DFT results

InGaZnO4 in the amorphous state, O atom (neighbours Ga at 1.82 Å (which has 4 O), Zn at 1.98 Å (5 O), In at 2.26 Å (6 O), Zn at 2.29 Å (4 O); 3.9 Å from the defect) at interstitial H (charge -1; as H on metal; nearest metals Ga at 1.6 Å, Zn at 1.8 Å, Zn at 2.9 Å, Ga at 3.1 Å and Zn at 3.5 Å) by HSE06 ΔSCF on r²SCAN geometries (remark: not checked against measurements; a learned potential made the glass; usually not the lowest form at this charge; includes a lasting rearrangement of the glass; without the cell's charged background, about 0.2 eV higher per unit of positive charge) → oxygen 1s core-level binding energy minus its mean value in the film without defects 0.23 eV